Computed values

| compound | symmetry | case | method | remark | E_f [eV] |
|---|---|---|---|---|---|
| Ta2O5 | Cmmm | neutral Ta interstitial, 28-atom cell, Ta-rich | PBEsol | - | 2.75 |
| RuRh2Pt | I-4m2 | neutral Rh-on-Ru antisite, 32-atom cell, from the pure elements | HSE06 | doubtful: it includes the strain energy of another functional's geometry | -0.21 |
| ordered Sn0.0625Si0.4375Ge0.5 | P-42m | neutral Si vacancy (site 3 of 4), 32 atoms per supercell, pure elements as reference | PBEsol | - | 2.14 |
| V6IrGa | Pm-3 | neutral antisite vanadium on the Ir sublattice, 32 atoms per supercell, pure elements as reference | r²SCAN | - | 2.05 |
| HfSnS3Te | Cm | neutral Hf vacancy (4-fold site), 24 atoms per supercell, pure elements as reference | rVV10 | - | 4.95 |
| Ti6CoGa2 | P-62m | neutral H interstitial, 27 atoms per supercell, pure elements as reference | r²SCAN+rVV10 | - | -0.73 |
| Zr2PdAu3 | P4mm | neutral antisite Zr on the Au sublattice (next to 5 Au and 5 Zr), 24 atoms per supercell, pure elements as reference | r²SCAN+SOC | - | 2.13 |
| InGaAl4As6 | P3m1 | neutral antisite As on the In sublattice, 48 atoms per supercell, pure elements as reference | LDA | doubtful: it includes the strain energy of another functional's geometry | 1.40 |
| ScHf2ZrN4 | P2/m | neutral Zr vacancy, 32 atoms per supercell, pure elements as reference | r²SCAN | - | 2.53 |
| GaAl4B3P8 | Cm | neutral P vacancy (site 1 of 6), 32 atoms per supercell, pure elements as reference | PBEsol | - | 2.02 |
| SnPtS3Te | P3m1 | neutral Sn vacancy, 24 atoms per supercell, pure elements as reference | rev-vdW-DF2 | - | 0.97 |
| Cs2PbCl2At2 | I4/mmm | neutral Cs vacancy, 35 atoms per supercell, pure elements as reference | r²SCAN+rVV10 | doubtful: it includes the strain energy of another functional's geometry | 4.60 |
| ordered In0.75Ga0.25Se | P1 | neutral antisite In on the Ga sublattice (site 1 of 2), 32 atoms per supercell, pure elements as reference | PET-OMat-S+D3(BJ) (machine-learned potential) | - | 0.05 |
| LaScNiS3 | P21/m | neutral S interstitial, 24-atom cell, from the pure elements | r²SCAN | - | 0.35 |
| Ti6IrGe2 | P-62m | neutral Ge vacancy, 27 atoms per supercell, pure elements as reference | HSE06 | doubtful: it includes the strain energy of another functional's geometry | 4.03 |
| WMo3S6Se2 | Imm2 | neutral H interstitial, 24-atom cell, from the pure elements | r²SCAN+rVV10 | doubtful: it includes the strain energy of another functional's geometry | 1.40 |
| Sc2Mn3Al | R-3m | neutral Al vacancy, 24-atom cell, from the pure elements | HSE06 | doubtful: it includes the strain energy of another functional's geometry | 2.95 |
| VTaO4 | P2/c | neutral O interstitial, 24 atoms per supercell, pure elements as reference | r²SCAN | - | 1.13 |
| Ga2SSe2 | Cc | neutral S vacancy, 30 atoms per supercell, pure elements as reference | r²SCAN+rVV10 | doubtful: it includes the strain energy of another functional's geometry | 2.01 |
| Nb2Sn2S7Se | P3m1 | neutral S vacancy (site 6 of 7), 36 atoms per supercell, pure elements as reference | vdW-DF2 | doubtful: it includes the strain energy of another functional's geometry | 2.48 |
| HfTeH2 | R3m | neutral H vacancy (site 1 of 2), 64 atoms per supercell, pure elements as reference | HSE06 | doubtful: it includes the strain energy of another functional's geometry | 0.39 |
| InGa2Al3As6 | Pmm2 | neutral As interstitial, 24 atoms per supercell, pure elements as reference | PET-OMat-S+D3(BJ) (machine-learned potential) | - | 2.89 |
| RuCu5 | C2/m | neutral C interstitial, 30-atom host supercell, Ru-rich regime | MACE-MPA-0 (machine-learned potential) | - | 1.25 |
| ScNb2Si2 | P4/mbm | neutral Si vacancy, 30 atoms per supercell, pure elements as reference | LDA | doubtful: it includes the strain energy of another functional's geometry | 4.11 |
| Mn3B2 | P4/mbm | neutral B vacancy, 40-atom cell, Mn-rich | r²SCAN | - | 1.24 |
| Mg4In3Ga2 | C2/m | neutral In vacancy (next to 3 Ga, 2 In and 7 Mg), 36 atoms per supercell, pure elements as reference | MACE-MPA-0 (machine-learned potential) | - | 0.61 |
| Ba2AuCu | Pmc21 | neutral Cu vacancy, 32 atoms per supercell, pure elements as reference | LDA | doubtful: it includes the strain energy of another functional's geometry | 0.26 |
| demicheleite-(Cl) (BiSCl) | Pnma | neutral Ar interstitial, 24 atoms per supercell, pure elements as reference | rev-vdW-DF2 | - | 1.82 |
| Ba7BiSb2O2 | I4/mmm | neutral O vacancy, 24 atoms per supercell, pure elements as reference | PBEsol | - | 6.35 |
| Hf3Ti2C2N3 | Imm2 | neutral Ti vacancy (next to 4 C and 2 N), 50-atom cell, from the pure elements | r²SCAN | - | 4.83 |
| La2Al2Ge | Cmcm | neutral La vacancy (12-fold site), 30-atom cell, from the pure elements | MACE-MPA-0 (machine-learned potential) | - | 3.41 |
| MgLa14Bi | P4/mmm | neutral Bi-on-La antisite (site 4 of 5), 32-atom cell, from the pure elements | HSE06 | doubtful: it includes the strain energy of another functional's geometry | -1.93 |